Q: What does r²SCAN+rVV10 and r²SCAN give for MgCdSeS (P3m1) (remark: signs depend on the cell's orientation)?
A: The piezoelectric modulus e<sub>15</sub> is 0.16 C m⁻², the piezoelectric modulus e<sub>22</sub> is -0.07 C m⁻², the piezoelectric modulus e<sub>31</sub> is 0.22 C m⁻² and the piezoelectric modulus e<sub>33</sub> is -0.45 C m⁻².

Q: What does r²SCAN+rVV10 and r²SCAN give for Se2S (P21) (remark: signs depend on the cell's orientation)?
A: The piezoelectric modulus e<sub>34</sub> is 0.06 C m⁻² and the piezoelectric modulus e<sub>36</sub> is 0.05 C m⁻².

Q: What does r²SCAN+U and HSE06 give for rhombohedral NiCo<sub>4</sub>VS<sub>8</sub> (R3m, no. 160) (remark: signs depend on the cell's orientation)?
A: The piezoelectric modulus e<sub>11</sub> is -0.38 C m⁻², the piezoelectric modulus e<sub>12</sub> is -0.27 C m⁻², the piezoelectric modulus e<sub>13</sub> is 0.20 C m⁻², the piezoelectric modulus e<sub>15</sub> is -0.12 C m⁻², the piezoelectric modulus e<sub>24</sub> is -0.14 C m⁻² and the piezoelectric modulus e<sub>26</sub> is -0.36 C m⁻².

Q: What does r²SCAN+rVV10 and r²SCAN give for orthorhombic CH<sub>5</sub>FO<sub>4</sub>PSc (P2<sub>1</sub>2<sub>1</sub>2<sub>1</sub>, no. 19) (remark: signs depend on the cell's orientation)?
A: The piezoelectric modulus e<sub>14</sub> is -0.06 C m⁻², the piezoelectric modulus e<sub>25</sub> is -0.14 C m⁻² and the piezoelectric modulus e<sub>36</sub> is -0.11 C m⁻².

Q: What does DFT (r2SCAN) give for tetragonal Mg<sub>4</sub>CdS<sub>5</sub> (I-4m2, no. 119) (remark: signs depend on the cell's orientation)?
A: The piezoelectric modulus e<sub>15</sub> is -0.30 C m⁻² and the piezoelectric modulus e<sub>31</sub> is -0.31 C m⁻².

Q: What does r²SCAN+rVV10 and r²SCAN give for tetragonal AgAlSiSe<sub>4</sub> (I-4, no. 82) (remark: signs depend on the cell's orientation)?
A: The piezoelectric modulus e<sub>14</sub> is 0.19 C m⁻², the piezoelectric modulus e<sub>15</sub> is -0.07 C m⁻², the piezoelectric modulus e<sub>31</sub> is -0.06 C m⁻² and the piezoelectric modulus e<sub>36</sub> is 0.09 C m⁻².

Task: estimate the DFT (r2SCAN) result for rhombohedral HfZrRh<sub>2</sub>Sb<sub>2</sub> (R3m, no. 160) (remark: signs depend on the cell's orientation).
Answer: piezoelectric modulus e<sub>15</sub> 0.16 C m⁻², piezoelectric modulus e<sub>22</sub> 0.22 C m⁻², piezoelectric modulus e<sub>31</sub> 0.16 C m⁻² and piezoelectric modulus e<sub>33</sub> -0.31 C m⁻²

Task: estimate the DFT (r2SCAN) result for orthorhombic Mg<sub>2</sub>ZnSeS<sub>2</sub> (Cmc2<sub>1</sub>, no. 36) (remark: signs depend on the cell's orientation).
Answer: piezoelectric modulus e<sub>15</sub> -0.18 C m⁻², piezoelectric modulus e<sub>24</sub> -0.16 C m⁻², piezoelectric modulus e<sub>31</sub> -0.19 C m⁻², piezoelectric modulus e<sub>32</sub> -0.18 C m⁻² and piezoelectric modulus e<sub>33</sub> 0.37 C m⁻²

Q: What does DFT (r2SCAN) give for orthorhombic Y<sub>3</sub>ScO<sub>6</sub> (Cmc2<sub>1</sub>, no. 36) (remark: signs depend on the cell's orientation)?
A: The piezoelectric modulus e<sub>15</sub> is 0.07 C m⁻², the piezoelectric modulus e<sub>24</sub> is 0.37 C m⁻², the piezoelectric modulus e<sub>31</sub> is -0.26 C m⁻², the piezoelectric modulus e<sub>32</sub> is 0.21 C m⁻² and the piezoelectric modulus e<sub>33</sub> is -0.19 C m⁻².

Q: What does r²SCAN+rVV10 and r²SCAN give for monoclinic AgMg<sub>2</sub>InSe<sub>4</sub> (Cm, no. 8) (remark: signs depend on the cell's orientation)?
A: The piezoelectric modulus e<sub>11</sub> is 0.28 C m⁻², the piezoelectric modulus e<sub>12</sub> is -0.09 C m⁻², the piezoelectric modulus e<sub>13</sub> is 0.08 C m⁻², the piezoelectric modulus e<sub>15</sub> is 0.30 C m⁻², the piezoelectric modulus e<sub>24</sub> is -0.06 C m⁻² and the piezoelectric modulus e<sub>26</sub> is -0.10 C m⁻².

Task: estimate the r²SCAN and HSE06 result for trigonal BaCuTeO<sub>6</sub> (P312, no. 149) (remark: signs depend on the cell's orientation).
Answer: piezoelectric modulus e<sub>14</sub> -0.10 C m⁻² and piezoelectric modulus e<sub>22</sub> -0.46 C m⁻²

Task: estimate the r²SCAN+rVV10 and r²SCAN result for orthorhombic MgCdTe<sub>2</sub> (Amm2, no. 38) (remark: signs depend on the cell's orientation).
Answer: piezoelectric modulus e<sub>15</sub> 0.04 C m⁻², piezoelectric modulus e<sub>24</sub> -0.05 C m⁻², piezoelectric modulus e<sub>31</sub> 0.04 C m⁻², piezoelectric modulus e<sub>32</sub> -0.03 C m⁻² and piezoelectric modulus e<sub>33</sub> 0.00 C m⁻²

Q: What does r²SCAN+rVV10 and r²SCAN give for MgHgSe2 (P3m1) (remark: signs depend on the cell's orientation)?
A: The piezoelectric modulus e<sub>15</sub> is 0.19 C m⁻², the piezoelectric modulus e<sub>22</sub> is -0.03 C m⁻², the piezoelectric modulus e<sub>31</sub> is 0.23 C m⁻² and the piezoelectric modulus e<sub>33</sub> is -0.39 C m⁻².

Q: What does r²SCAN+U and HSE06 give for tetragonal MnTaWO<sub>6</sub> (P4<sub>2</sub>nm, no. 102) (remark: signs depend on the cell's orientation)?
A: The piezoelectric modulus e<sub>15</sub> is 0.19 C m⁻², the piezoelectric modulus e<sub>31</sub> is -0.65 C m⁻² and the piezoelectric modulus e<sub>33</sub> is -0.16 C m⁻².

Task: estimate the r²SCAN+rVV10 and r²SCAN result for tetragonal CuZn<sub>2</sub>GaTe<sub>4</sub> (I-42m, no. 121) (remark: signs depend on the cell's orientation).
Answer: piezoelectric modulus e<sub>14</sub> -0.07 C m⁻² and piezoelectric modulus e<sub>36</sub> -0.07 C m⁻²

Q: What does r²SCAN+rVV10 and r²SCAN give for tetragonal Sr<sub>4</sub>Bi<sub>2</sub>O (I4mm, no. 107) (remark: signs depend on the cell's orientation)?
A: The piezoelectric modulus e<sub>15</sub> is 0.01 C m⁻², the piezoelectric modulus e<sub>31</sub> is -0.16 C m⁻² and the piezoelectric modulus e<sub>33</sub> is 2.28 C m⁻².

Task: estimate the r²SCAN+U and HSE06 result for rhombohedral NiMnCr<sub>2</sub>O<sub>6</sub> (R3, no. 146) (remark: signs depend on the cell's orientation).
Answer: piezoelectric modulus e<sub>11</sub> 0.22 C m⁻², piezoelectric modulus e<sub>14</sub> 0.10 C m⁻², piezoelectric modulus e<sub>15</sub> 0.18 C m⁻², piezoelectric modulus e<sub>22</sub> 0.07 C m⁻², piezoelectric modulus e<sub>31</sub> 0.01 C m⁻² and piezoelectric modulus e<sub>33</sub> 0.06 C m⁻²

Task: estimate the r²SCAN+U+rVV10 and HSE06 result for triclinic W<sub>2</sub>OF<sub>8</sub> (P1, no. 1) (remark: signs depend on the cell's orientation).
Answer: piezoelectric modulus e<sub>21</sub> 0.03 C m⁻², piezoelectric modulus e<sub>22</sub> -0.04 C m⁻², piezoelectric modulus e<sub>23</sub> 0.03 C m⁻², piezoelectric modulus e<sub>24</sub> -0.02 C m⁻², piezoelectric modulus e<sub>25</sub> -0.01 C m⁻² and piezoelectric modulus e<sub>26</sub> -0.02 C m⁻²

Q: What does DFT (r2SCAN) give for alpha-CuAlCl<sub>4</sub> (remark: signs depend on the cell's orientation)?
A: The piezoelectric modulus e<sub>14</sub> is 0.08 C m⁻² and the piezoelectric modulus e<sub>36</sub> is 0.08 C m⁻².

Task: estimate the DFT (r2SCAN) result for Cu2ZnSiTe3S (Cm) (remark: signs depend on the cell's orientation).
Answer: piezoelectric modulus e<sub>11</sub> -0.02 C m⁻², piezoelectric modulus e<sub>12</sub> 0.06 C m⁻², piezoelectric modulus e<sub>13</sub> 0.04 C m⁻², piezoelectric modulus e<sub>15</sub> 0.08 C m⁻², piezoelectric modulus e<sub>24</sub> -0.05 C m⁻² and piezoelectric modulus e<sub>26</sub> 0.02 C m⁻²

Task: estimate the DFT (r2SCAN) result for triclinic Nb<sub>12</sub>MoO<sub>33</sub> (P1, no. 1) (remark: signs depend on the cell's orientation).
Answer: piezoelectric modulus e<sub>31</sub> 0.00 C m⁻², piezoelectric modulus e<sub>32</sub> 0.00 C m⁻², piezoelectric modulus e<sub>33</sub> -0.01 C m⁻², piezoelectric modulus e<sub>34</sub> 0.00 C m⁻², piezoelectric modulus e<sub>35</sub> 0.03 C m⁻² and piezoelectric modulus e<sub>36</sub> -0.04 C m⁻²

Task: estimate the DFT (r2SCAN) result for monoclinic ZrSnSi<sub>2</sub>O<sub>7</sub> (C2, no. 5) (remark: signs depend on the cell's orientation).
Answer: piezoelectric modulus e<sub>34</sub> 0.12 C m⁻² and piezoelectric modulus e<sub>36</sub> -0.27 C m⁻²

Q: What does r²SCAN+rVV10 and r²SCAN give for triclinic BaAu<sub>2</sub>SnSeS<sub>3</sub> (P1, no. 1) (remark: signs depend on the cell's orientation)?
A: The piezoelectric modulus e<sub>11</sub> is 0.12 C m⁻², the piezoelectric modulus e<sub>12</sub> is 0.06 C m⁻², the piezoelectric modulus e<sub>13</sub> is -0.12 C m⁻², the piezoelectric modulus e<sub>14</sub> is 0.01 C m⁻², the piezoelectric modulus e<sub>15</sub> is 0.02 C m⁻² and the piezoelectric modulus e<sub>16</sub> is -0.02 C m⁻².

Task: estimate the DFT (r2SCAN) result for cubic Ga<sub>8</sub>SbAs<sub>7</sub> (F-43m, no. 216) (remark: signs depend on the cell's orientation).
Answer: piezoelectric modulus e<sub>14</sub> 0.27 C m⁻²

Q: What does DFT (r2SCAN) give for hexagonal KSr(CO<sub>3</sub>)F (P-6m2, no. 187) (remark: signs depend on the cell's orientation)?
A: The piezoelectric modulus e<sub>22</sub> is -0.48 C m⁻².

Task: estimate the DFT (r2SCAN) result for monoclinic CuGe<sub>2</sub>P<sub>3</sub> (Cc, no. 9) (remark: signs depend on the cell's orientation).
Answer: piezoelectric modulus e<sub>31</sub> 0.07 C m⁻², piezoelectric modulus e<sub>32</sub> 0.08 C m⁻², piezoelectric modulus e<sub>33</sub> -0.32 C m⁻² and piezoelectric modulus e<sub>35</sub> 0.04 C m⁻²

Q: What does r²SCAN+U and HSE06 give for monoclinic ZrV<sub>3</sub>O<sub>9</sub> (Cc, no. 9) (remark: signs depend on the cell's orientation)?
A: The piezoelectric modulus e<sub>11</sub> is -0.18 C m⁻², the piezoelectric modulus e<sub>12</sub> is -0.20 C m⁻², the piezoelectric modulus e<sub>13</sub> is -0.10 C m⁻², the piezoelectric modulus e<sub>15</sub> is -0.09 C m⁻², the piezoelectric modulus e<sub>24</sub> is 0.00 C m⁻² and the piezoelectric modulus e<sub>26</sub> is 0.08 C m⁻².

Q: What does r²SCAN+rVV10 and r²SCAN give for orthorhombic BaCaMgBi<sub>2</sub> (Cmc2<sub>1</sub>, no. 36) (remark: signs depend on the cell's orientation)?
A: The piezoelectric modulus e<sub>15</sub> is 0.10 C m⁻², the piezoelectric modulus e<sub>24</sub> is 0.21 C m⁻², the piezoelectric modulus e<sub>31</sub> is -0.06 C m⁻², the piezoelectric modulus e<sub>32</sub> is 0.42 C m⁻² and the piezoelectric modulus e<sub>33</sub> is -0.18 C m⁻².

Task: estimate the DFT (r2SCAN) result for Cu2ZnSiSeS3 (Cm) (remark: signs depend on the cell's orientation).
Answer: piezoelectric modulus e<sub>31</sub> 0.08 C m⁻², piezoelectric modulus e<sub>32</sub> -0.03 C m⁻², piezoelectric modulus e<sub>33</sub> 0.07 C m⁻² and piezoelectric modulus e<sub>35</sub> 0.00 C m⁻²

Task: estimate the DFT (r2SCAN) result for monoclinic SrGeS<sub>2</sub> (Pm, no. 6) (remark: signs depend on the cell's orientation).
Answer: piezoelectric modulus e<sub>11</sub> 0.30 C m⁻², piezoelectric modulus e<sub>12</sub> -0.36 C m⁻², piezoelectric modulus e<sub>13</sub> 0.02 C m⁻², piezoelectric modulus e<sub>15</sub> -0.19 C m⁻², piezoelectric modulus e<sub>24</sub> -0.31 C m⁻² and piezoelectric modulus e<sub>26</sub> -0.26 C m⁻²

Task: estimate the DFT (r2SCAN) result for hexagonal BaCuP (P-6m2, no. 187) (remark: signs depend on the cell's orientation).
Answer: piezoelectric modulus e<sub>22</sub> -0.28 C m⁻²

Q: What does DFT (r2SCAN) give for triclinic BaGa<sub>2</sub>SiS<sub>6</sub> (P1, no. 1) (remark: signs depend on the cell's orientation)?
A: The piezoelectric modulus e<sub>11</sub> is 0.15 C m⁻², the piezoelectric modulus e<sub>12</sub> is 0.03 C m⁻², the piezoelectric modulus e<sub>13</sub> is 0.06 C m⁻², the piezoelectric modulus e<sub>14</sub> is -0.10 C m⁻², the piezoelectric modulus e<sub>15</sub> is -0.21 C m⁻² and the piezoelectric modulus e<sub>16</sub> is 0.05 C m⁻².